Calculated properties

[DFT (LDA)] TeS2 (space group C2) (remark: doubtful: the cell and its end members may not have kept one structure): alloy formation energy referenced to the P3221 phases of sulfur and tellurium = 40.50 meV/atom
[DFT-PBEsol] RhBi₄ (space group No. 125), (110)-oriented surface, t_film = 6.6 Å: electronic DOS in a window of about ±0.2 eV centered on the Fermi energy = 0.443 states/eV per atom